First-principles data

Q: What does ωB97X-D3(BJ) give for the gas-phase ligand exchange MoO2Br2 + Si2H6 → MoH(O)2Br + SiH3SiH2Br?
A: The r(Mo–H) for the bond formed in the first product is 1.70 Å, the Mayer bond index for the Mo-H bond formed in the first product is 0.93, the net atomic charge of Mo in the first product by Hirshfeld partitioning is 0.83 e, the distance between the newly bonded Si and Br atoms in the second product is 2.23 Å, the Si–Br Mayer bond order in the second product (new bond) is 1.11 and the q(Si) (Hirshfeld, reaction site, second product) is 0.22 e.

Q: What does r²SCAN+rVV10 give for the etch step (*Si)SiBr3 → *SiBr + SiBr2(g) (SiBr2 leaving; once the site has reacted with 2 HBr) on Si(100)-(2×1), with one H on each dimer atom (1.18 nm² cell) (remark: the saddle may be that of another motion)?
A: The zero-point correction to the activation barrier is -0.03 eV.

Task: estimate the transition-state theory on r²SCAN+rVV10 result for the reaction O-AlMe(OiPr)* + H → O-Al(OiPr)* + CH4 (ligand's removal by a hydrogen atom; following O-H* + AlMe2(OiPr) → O-AlMe(OiPr)* + CH4; the grafted Al is bonded to one O and one OH of the surface) on SiO₂(101) surface (α-cristobalite) bearing 4.9 OH/nm² as single silanols (1.63 nm² supercell) (remark: not checked against measurements).
Answer: log rate (base 10, s⁻¹ per free site) with the gas at 1 Torr as the initial state, at 100 °C -6.1, log rate (base 10, s⁻¹ per free site) with the gas at 1 Torr as the initial state, at 200 °C -3.9, log rate (base 10, s⁻¹ per free site) with the gas at 1 Torr as the initial state, at 300 °C -2.6 and log rate (base 10, s⁻¹ per free site) with the gas at 1 Torr as the initial state, at 400 °C -1.6

Task: estimate the scalar-relativistic ωB97M-V result for an isolated pair of neutral Fe and Hg atoms (lowest electronic state found, relative to the separate atoms) (remark: not checked against measurements).
Answer: interaction potential at an internuclear distance of 2.4 Å 0.538 eV and interaction potential at an internuclear distance of 2.6 Å 0.213 eV

Task: estimate the HSE06 on r²SCAN geometries result for an O atom (bonded to 4 Zn at 1.90 to 2.01 Å) in indium zinc oxide (amorphous, 1 In per 5 Zn) (pristine structure from quench run 1) (remark: such values missed their lab check; a learned potential made the glass).
Answer: ¹⁷O NMR quadrupolar coupling parameter C_Q -1.19 MHz

Q: What does PBEsol ΔSCF on r²SCAN+rVV10 geometries give for a C atom (in CH3; bonded to 3 H, and to 3 Mo of the surface) of reacted AlMe3 (split into C2H6Al (on O) and CH3 (on Mo)) on (110) surface of molybdenum with a 2×1 superstructure of oxygen in threefold hollows at half-monolayer coverage (surface concentration Γ = 0.89 nm⁻²) (remark: its lab check passed, but had no case like this; other products may be lower)?
A: The C 1s BE (vs. E_F, one-point calibration to experiment) is 283.86 eV.

Q: What does PBEsol (partly with r²SCAN force constants) + T-matrix and Boltzmann transport give for a Mo-for-B substitution (MoB) in cubic boron monoarsenide (defect charge -1, concentration 1e20 cm⁻³, carrier-phonon scattering not included) (remark: the same calculation in r2SCAN missed its lab check on dopants that give free carriers; from a small supercell, whose images affect the defect strongly)?
A: The average phonon-defect scattering rate at 1.5 THz due to force-constant changes only is 0.44 ns⁻¹, the average phonon-defect scattering rate at 2 THz due to force-constant changes only is 1.5 ns⁻¹, the average phonon-defect scattering rate at 3 THz due to force-constant changes only is 14 ns⁻¹, the average phonon-defect scattering rate at 4 THz due to force-constant changes only is 150 ns⁻¹, the average phonon-defect scattering rate at 6 THz due to force-constant changes only is 66 ns⁻¹ and the average phonon-defect scattering rate at 8 THz due to force-constant changes only is 37 ns⁻¹.

Q: What does CCSD(T)//PBE0-D3(BJ) give for the gas-phase reaction AlCl2(NHtBu) → AlCl2 + NHtBu (remark: not checked against measurements)?
A: The enthalpy of bond dissociation at 298 K is 421.3 kJ/mol.

Q: What does transition-state theory with Eckart tunneling on PBE0-D3(BJ)//ωB97X-D3(BJ) give for the gas-phase oxidative addition Mo(CH2CHCH2)Cp(CO) + CH3CH2I → Mo(CH2CHCH2)(C2H5)CpI(CO) (remark: the same calculation in ωB97M-V missed its lab check on rates; may be far slower at low pressure; backside and radical paths weren't searched)?
A: The log10(k_∞/cm³ molecule⁻¹ s⁻¹) at 100 °C is -23.3, the log10(k_∞/cm³ molecule⁻¹ s⁻¹) at 200 °C is -21.8, the log10(k_∞/cm³ molecule⁻¹ s⁻¹) at 300 °C is -20.7 and the log10(k_∞/cm³ molecule⁻¹ s⁻¹) at 400 °C is -20.0.

Task: estimate the r²SCAN on r²SCAN+rVV10 geometries result for a surface W atom (bonded to 10 W, and to Cl and Hf of the adsorbate; 0.1 Å above the adsorbate-free surface's top heavy atom; one of 3 alike) beside intact adsorbed HfCl4 on adsorbate-free W(110) (surface concentration Γ = 0.88 nm⁻²).
Answer: initial-state Bader charge of W (no core hole) 0.20 e, Bader charge of W with the core hole (hole charge included) -0.40 e and initial-state W 4f7/2 CLS range over like atoms (max − min) 0.11 eV

Task: estimate the ωB97M-V//ωB97X-D3(BJ) result for OH elimination from gaseous SiCl(OH)₃⁺ yielding SiCl(OH)₂⁺ (remark: not checked against measurements).
Answer: dissociation energy at 0 K 1.84 eV

Q: What does PBEsol ΔSCF on r²SCAN geometries give for the H-vacancy pair (Hᵢ–V_{N}) in β-trisilicon tetranitride (charge +2, on the N site with 3 Si at 1.73 Å, atom: Si with 3 N at 1.66 Å, 2.4 Å from the defect) (remark: such values missed their lab check; the frozen core may make Si's shifts 10 to 20% too large)?
A: The Si 2p binding energy shift with respect to the pristine bulk is 1.66 eV.

Task: estimate the r²SCAN-D4//ωB97X-D3(BJ) result for the ligand-exchange pathway from Si(OCH₃)₄ + Si₂H₆ to SiH(OCH₃)₃ + CH₃OSiH₂SiH₃ in the gas phase (remark: not checked against measurements).
Answer: molar reaction enthalpy Δ_rH at T = 298 K 44.5 kJ/mol

Task: estimate the PBE0-D3(BJ) on r²SCAN+rVV10 geometries result for the reaction Si-CH3 + H2O → Si-OH + CH4 of one molecule with one Si-CH3 bond in methylated silica glass (SiCOH) with three Si atoms for every two methyl groups (simulation cell Si₂₇C₁₈O₄₅H₅₄) (min. found across such bonds) (remark: the same calculation in r2SCAN+rVV10 missed its lab check on reaction energies; the glass is a bond-switching model).
Answer: ΔE_rxn (vs. free molecule + empty glass, by-product removed to the gas phase, negative = favourable) -1.23 eV

Q: What does r2SCAN meta-GGA give for Al diffusion along the coincidence interface of Cu(111) with β-Si3N4(0001) (domain-matched at 9:1 surface unit cells, 0° twist, Si₃N₄ carrying strains of -0.3% and -0.3%) (remark: this method missed its lab check; an idealized interface)?
A: The [-101] diffusion activation energy, migration plus any defect formation is 1.83 eV, the [1-21] diffusion activation energy, migration plus any defect formation is 1.83 eV, the activation energy in the easiest direction minus the bulk value is -0.06 eV and the Q_gb − Q_v + E_seg (minimum over directions, E_seg < 0 for segregation) is -0.33 eV.

Task: estimate the r2SCAN meta-GGA result for an O atom (of a hydroxyl; neighbours Zn at 2.04 Å (which has 4 O), In at 2.29 Å (6 O), In at 2.45 Å (6 O); H at 0.986 Å; 0.99 Å from the defect) at interstitial H (charge -1; as a hydroxyl; nearest metals Zn at 2.4 Å, Ga at 2.7 Å, In at 2.8 Å, In at 2.9 Å and Zn at 3.3 Å) in non-crystalline InGaZnO₄ (remark: such values missed their lab check; a learned potential made the glass; metals trap two of the electrons, and in HSE06 such forms are almost never as stable as charge +1; includes a lasting rearrangement of the glass; the sign means little, as η is near 1).
Answer: ¹⁷O NMR quadrupolar coupling parameter C_Q 4.57 MHz and asymmetry η_Q of the quadrupole coupling tensor 0.92

Q: What does RPBE give for the Si adatom on Si-terminated C40 VSi2(10-12) (ideal cut, lowest-energy termination) (remark: the same calculation in r2SCAN missed its lab check on pure metals' adatoms; uses lower magnetic states in which it wasn't relaxed; this ideal face wouldn't be stable in equilibrium)?
A: The migration barrier along [010] is 0.72 eV and the energy barrier for migration parallel to [010] from the lowest metastable minimum on the path is 0.54 eV.

Task: estimate the DFT (PBEsol) result for monoclinic (P21/c) ZrO2 with Pr on 6.25% of the cation sites and compensating vacancies on 1.56% of the O sites (stress-free, one quasi-random Zr30Pr2O63 cell) (remark: not checked against measurements).
Answer: mean optical dielectric constant 5.26

Task: estimate the harmonic transition-state theory on r²SCAN+rVV10//rev-vdW-DF2 result for CH₃C(O)CHC(CH₂)O(a) → CH₂C(O)CHC(CH₂)O(a) + H(a) on the Pt(111) facet (remark: the same calculation in rev-vdW-DF2 missed its lab check on barriers).
Answer: log10 k_fwd (s⁻¹) at 200 °C 5.9, log10 k_fwd (s⁻¹) at 300 °C 7.0, log10 k_fwd (s⁻¹) at 400 °C 7.8 and 300 °C reverse rate constant per site at unit coverages, log10(k/s⁻¹) 4.4

Task: estimate the r²SCAN on r²SCAN+rVV10 geometries result for a substrate-free HfO₂ film 5 cation layers thick, cut parallel to the (100) plane of the non-polar Pbcn crystal (indices based on a 4.9 × 5.7 × 5.2 Å unit cell, bare surfaces) (remark: not checked against measurements).
Answer: E_surf (mean of both faces) 2.12 J m-2, relative energy with the bulk monoclinic (P21/c) phase set to zero 877.3 meV per cation, relative energy of the parent bulk polymorph, referenced to bulk monoclinic P21/c 92.7 meV per cation and absolute difference in E_vac between the top and bottom surfaces 0.00 eV

Task: estimate the RPBE + defect scattering theory result for a Zr vacancy (VZr) in Zr-Al compound Zr₄Al₃ (P6/mmm) (crystallographic position 2d, occupied by Zr in the ideal crystal) (remark: not checked against measurements).
Answer: average residual resistivity per at.% over crystal directions, dilute limit 44.2 μΩ cm per at.%

Task: estimate the CCSD(T)//ωB97X-D3(BJ) result for the gas-phase dissociative ionization e⁻ + CBr3I → CBr3 + I⁺ + 2 e⁻.
Answer: thermochemical onset at 0 K 11.90 eV

Q: What does HSE06 hybrid DFT give for W on Ga's site with added H near the interface of amorphous Al2O3 on amorphous InGaZnO4 (0.5 Å into the amorphous InGaZnO4 from interface 1) (remark: one site in one model; includes a wider rearrangement of the stack; the passivant doesn't stay bonded at the defect; not checked against measurements)?
A: The binding energy of H relative to a free H atom (positive if bound), charge state +3 before and after binding is 0.93 eV, the E_bind of H (isolated-atom reference, positive = stable against loss of the atom), E_F at the amorphous InGaZnO₄ VBM is 4.61 eV, the dissociation energy for release of a free H atom, E_F at midgap of a-InGaZnO₄ is 3.30 eV and the dissociation energy for release of a free H atom, E_F = E_CBM of a-InGaZnO₄ is 1.99 eV.

Q: What does r²SCAN on r²SCAN+rVV10 geometries give for one Ne atom in OSG network (SiCOH) of composition Si₂₂C₂₂O₃₃H₆₆ with as many CH3 groups as silicon atoms (in the limiting constriction of one cell, whose centre lies 1.44 Å from the nearest atom of the undistorted network, shortest contact 2.37 Å for Ne···H) (remark: not checked against measurements; the glass is a bond-switching model)?
A: The activation energy of permeability (peak of the lowest-barrier path across the glass, gas-phase reference) is 0.28 eV and the diffusion energy barrier ΔE_diff (top of the easiest pathway through the glass, with the lowest-energy site as zero) is 0.32 eV.

Q: What does PBE0-D3(BJ)//ωB97X-D3(BJ) give for e + GeHBr → H + GeBr+ + 2e (dissociative ionization, gas phase) (remark: not checked against measurements)?
A: The thermochemical onset at 0 K is 10.00 eV.

Task: estimate the RPBE//rev-vdW-DF2 result for the reaction SiH3Cl* → SiH3* + Cl* on Ru/Si-terminated CsCl-type RuSi(110) (remark: the saddle has no imaginary mode on a rigid slab; it probably has a faster way to split).
Answer: activation energy (E_a) relative to the adsorbed reactant state 1.01 eV and energy of the activated complex relative to the reactant in the gas phase 0.08 eV

Task: estimate the HSE06 ΔSCF on r²SCAN+rVV10 geometries result for an O atom (bonded to C, and to In of the surface; accepting an H bond from O) of intact adsorbed acetylacetone (enol) on clean (110) surface of InP (surface concentration Γ = 0.68 nm⁻²) (remark: its lab check passed, but had no case like this; less sure, as electrons probably drifted into a level that the hole pulls down).
Answer: O 1s binding energy (referenced to the vacuum level of the adsorbate-free surface, calibrated to one measured line) 537.21 eV

Task: estimate the CCSD(T)//ωB97X-D3(BJ) result for gaseous Al(SiH3)2 (name: bis(silyl)aluminium) (remark: not checked against measurements; spin-contaminated).
Answer: vertical electron affinity (VEA) 1.29 eV

Q: What does scalar-relativistic MP2 give for an isolated system of one neutral aluminum atom and one neutral iron atom (CM-frame energies, classical scattering off the repulsive wall of the lowest electronic state found) (remark: not checked against measurements; less sure, as one determinant describes the pair poorly; far from CCSD(T), as second order isn't enough)?
A: The diffusion cross section at 100 eV is 2.85 Å², the diffusion cross section at 300 eV is 1.70 Å², the diffusion cross section at 1000 eV is 0.798 Å² and the diffusion cross section at 3000 eV is 0.364 Å².

Q: What does ωB97M-V//ωB97X-D3(BJ) give for the electron-attachment-induced cleavage of vapor-phase GeH₂ into neutral GeH and the atomic hydrogen anion (remark: not checked against measurements)?
A: The thermochemical onset at 0 K is 2.14 eV.

Task: estimate the transition-state theory on HSE06-D3(BJ)//r²SCAN+rVV10 result for Si2H6 adsorbed on amorphous Al₂O₃ with 7.2 OH/nm² (surface cell area 1.11 nm², p = 10 Pa) (remark: not checked against measurements; includes a surface proton's move; one patch of a glass that a learned potential made; the slab has a lower form).
Answer: base-10 logarithm of the equilibrium fractional coverage of the intact adsorbate at 250 °C, without reactions -5.3

Q: What does rev-vdW-DF2//r²SCAN+rVV10 give for TiCl4 adsorbed on a full inhibitor layer of butanethiol (bound by BuSH → C4H9S* + ½ H2; 5.6 per nm²), less one molecule per cell, on bare TiN(100) slab (surface cell area 1.78 nm²) (remark: not checked against measurements; its electronic state is in doubt; the reference layer relaxed to a lower form)?
A: The E_ads of the molecule (negative = bound) is -0.41 eV.